Calculated properties

We ran r2SCAN+rVV10 on the reaction Mo(C6H6)2 → C12H11Mo* + H* (by C-H scission) at a full inhibitor layer of (dimethylamino)trimethylsilane (bound by SiMe3(NMe2) → SiC5H14N* + ½ H2; 2.0 per nm²) on clean Mo(110) surface (lateral cell area: 1.54 nm²) (remark: an unconfirmed saddle; the inhibitors move aside, over an unknown barrier) and found that its Bader charge of the reacting Mo atom at the transition state is 0.26 e, its Bader charge of the reacting C atom at the transition state is -0.38 e and its Bader charge of the reacting H atom at the transition state is -0.14 e.
When the reaction MoCl5 → MoCl4* + Cl* at a full inhibitor layer of butanethiol (bound by BuSH → C4H9* + S* + ½ H2; 2.7 per nm²) on bare W(110) (1.48 nm² cell) is calculated with r2SCAN+rVV10 (remark: the inhibitors move aside, over an unknown barrier), the Bader charge of the reacting Mo atom at the transition state is 1.11 e and the Bader charge of the reacting Cl atom at the transition state is -0.60 e.
When the reaction O-Mo(NtBu)2(NMe2)* + H2O → O-Mo(NtBu)(NHtBu)(NMe2)(OH)* (addition across a double bond; following O-H* + Mo(NtBu)2(NMe2)2 → O-Mo(NtBu)2(NMe2)* + HNMe2; the grafted Mo is bonded to one O of the surface) on α-cristobalite SiO2(101) with single silanols (one OH per surface Si) at 4.9 per nm² (1.63 nm² slab cell) is calculated with r2SCAN+rVV10, the Bader charge of the reacting Mo atom at the transition state is 2.40 e, the Bader charge of the reacting N atom at the transition state is -1.25 e, the Bader charge of the reacting O atom at the transition state is -1.18 e and the Bader charge of the reacting H atom at the transition state is 0.55 e.